Simulation summary

amorphous HfO2 with 6.7 OH/nm², band of the symmetric Hf-O stretch of OH bonded to two Hf (mixed with the Hf-O stretch of OH bonded to Hf; one mode per cell) at the reacting site before the step O-H* + HfCl4 → O-HfCl3* + HCl, in-plane cell area of 1.2 nm²
functional: DFT-PBEsol
remark: one small patch, and a learned potential made the glass
average length of the stretching bonds: 2.109 Å

gaseous SiF2BrI, name: bromodifluoroiodosilane
functional: binary-encounter-Bethe (BEB) theory on G0W0 levels//ωB97X-D3(BJ)
remark: not checked against measurements
electron energy at the ionization cross section maximum: 72 eV

reaction 9 Mo2N(s) + (CH3)3CNH2(g) → 4 Mo2C(s) + 10 MoN(s) + 11/2 H2(g)
functional: optB88-vdW//rev-vdW-DF2
remark: not checked against measurements
electronic energy of reaction: -1.09 eV
ΔG_rxn (200 °C, each gas at 1 bar): -4.17 eV
ΔG_rxn (300 °C, each gas at 1 bar): -4.56 eV
ΔG_rxn (400 °C, each gas at 1 bar): -4.95 eV

adsorbate-free AlAs(110), neutral Cd atom on Al's site, A = 1.36 nm² per surface cell
functional: HSE06-D3(BJ)//r2SCAN+rVV10
remark: r2SCAN+rVV10 missed its lab check; its electronic state is in doubt
E_seg (layer 6 → top layer), negative if favorable: -1.00 eV
segregation energy from the sixth atomic layer to the second atomic layer, negative if favourable: -0.25 eV
segregation energy from the sixth atomic layer to the third atomic layer, negative if favourable: -0.10 eV
E_seg, 6th → 4th layer (negative if favorable): -0.02 eV

gaseous BCl(AsH3), name: (arsine)chloroboron
functional: binary-encounter-Bethe (BEB) theory on Hartree-Fock orbitals with an ωB97M-V threshold
remark: this method missed its lab check
maximum total EI cross section: 10.4 Å²

amorphous In-Ga-Zn oxide (In:Ga:Zn = 2:1:2), Ga atom (bonded to 4 O; 3.36 Å from the defect) at an O vacancy (charge 0; the missing O was bonded to 2 Ga and 1 Zn; nearest metals Ga at 1.3 Å, Zn at 1.9 Å, Ga at 2.7 Å, Zn at 2.8 Å and In at 3.4 Å)
functional: DFT-r2SCAN
remark: not checked against measurements; a learned potential made the glass; includes a lasting rearrangement of the glass; with the core hole its sign may differ
initial-state contribution to the Ga 1s binding energy shift from the average over Ga atoms in the defect-free film: -0.23 eV
Ga 1s BE shift (initial state only, same atom, defective minus pristine): 0.06 eV

fcc Au, diffusion of Au-site Nb via Au vacancies, path: the lowest for long-range travel
functional: DFT-r2SCAN
remark: the same calculation in PBEsol missed its lab check
activation volume for migration (positive when the barrier increases with pressure): 3.7 Å³
minimum ∂E_m/∂ε_biax over orientations, (111) plane, tensile strain positive: -24 meV/%
maximum ∂E_m/∂ε_biax over orientations, (111) plane, tensile strain positive: -14 meV/%
smallest signed change in migration barrier per unit tensile strain over all orientations, uniaxial stress along [100]: -68 meV/%
largest (most positive) strain coefficient of the migration energy among orientations, under uniaxial tension along [100]: 30 meV/%

the reaction TiCpCl3* → Ti(cyclo[CCHCHCHCH])Cl3* + H* on Si/Ti-terminated C54-TiSi2(131) (axes a < b < c)
functional: rev-vdW-DF2
remark: this method missed its lab check; the barrier may be too low, as DFT didn't follow the whole path; a much lower path may exist; it probably has a faster way to split
forward activation barrier from the adsorbed reactant: 1.70 eV
apparent activation barrier, referenced to the gas-phase reactant: -1.13 eV

Fe cluster of 6 atoms on the Si(111) surface, each top Si site bearing a single CH3
functional: r2SCAN+rVV10
remark: this method missed its lab check; reactions weren't searched for, so a lower one may exist
ΔE (surface-bond-breaking vs lowest-energy intact configuration): -0.12 eV

single Ir_Si defect 1.5 Å beneath the Si-terminated IrSi(011) surface, cell edges b₀ < a₀ < c₀
functional: BEEF-vdW on rescaled rev-vdW-DF2 geometries
remark: the same calculation in rev-vdW-DF2 missed its lab check on pure metals; a whole plane shifted sideways, so it may depend on the slab's size
substitution energy E_sub (Ir on the Si site, elemental solid reference states): 2.66 eV

rutile GeO2 (space group P42/mnm), Cr on Ge's site, in its lowest form at each charge
functional: DFT-r2SCAN
remark: the supercell may bias an open shell's anisotropy; not checked against measurements
lowest principal value of the defect elastic dipole, q = +1, Fermi energy at the valence-band maximum (expansion positive): -2.0 eV
intermediate principal value of the force dipole tensor (elastic dipole, positive for dilation of the crystal) in the +1 charge state, E_F at the valence band top: 0.5 eV
highest elastic dipole principal value for the defect with charge +1, Fermi level at the top of the valence band (expansion positive): 1.8 eV

In-Ga-Zn oxide (amorphous, 1:2:1 metal atomic ratio), Ga atom (bonded to 5 O; 3.86 Å from the defect) at an O vacancy (charge +2; the missing O was bonded to 1 In and 2 Zn; nearest metals Zn at 2.0 Å, In at 2.0 Å, Zn at 2.1 Å, Ga at 3.5 Å and In at 3.7 Å)
functional: DFT-r2SCAN
remark: not checked against measurements; a learned potential made the glass; includes a lasting rearrangement of the glass; without the cell's charged background, about 0.2 eV higher per unit of positive charge; with the core hole its sign may differ
initial-state contribution to the Ga 1s binding energy shift from the average over Ga atoms in the defect-free film: -0.06 eV
Ga 1s BE shift (initial state only, same atom, defective minus pristine): 0.32 eV

cleavage of the Si–O bond by HF in water for the Si(OH)3-OSi(OH)3 cluster model of SiO2, 4 additional explicit water molecules, 1 M etchant, associative mechanism
functional: r2SCAN-D4/SMD//B3LYP-D4
remark: this method missed its lab check
overall free-energy barrier ΔG‡ (25 °C, largest climb from the reactants or any earlier minimum): 46.6 kJ/mol
log10(k_Eyring/s⁻¹) per bond at 25 °C with 1 mol/L etchant: 4.6

gas-phase protolysis Pt(CH3)3Cp + HBr → Pt(CH3)3Br + CpH
functional: r2SCAN-D4//ωB97X-D3(BJ)
remark: the same calculation in ωB97M-V missed its lab check on transition metals' reaction enthalpies
heat of reaction ΔH at 298 K: 13.2 kJ/mol

H_i in a-In-Si-O (In:Si = 5:1), 155-atom supercell, sample 5, E_F at the CBM, referenced to ½H2
functional: HISS
remark: a learned potential made the glass; not checked against measurements
E_form (q = +1, most stable site): -0.80 eV
formation energy at the most stable site in charge state -1 (hydride only at charge -1): 0.94 eV
energy of formation at the most favourable site as a hydroxyl group with two neighbouring trapped electrons (charge -1): -0.32 eV

the reaction Ni(tmeda)Cl2* + Al(CH3)2* → Ni(tmeda)Cl* + Al(CH3)2Cl* on Al-terminated NiAl(100), tmeda: tetramethylethylenediamine
functional: harmonic transition-state theory on RPBE//rev-vdW-DF2
remark: the barrier may be far too high, as the path may not begin at the reactant's lowest pose; only an estimate, as no saddle converged
lg(k_f/s⁻¹) at 200 °C, site-normalised, unit coverages: 6.3
lg(k_f/s⁻¹) at 300 °C, site-normalised, unit coverages: 7.5
lg(k_f/s⁻¹) at 400 °C, site-normalised, unit coverages: 8.3
log10 of the reverse rate constant in s⁻¹ at 300 °C, per site at unit coverages: 6.5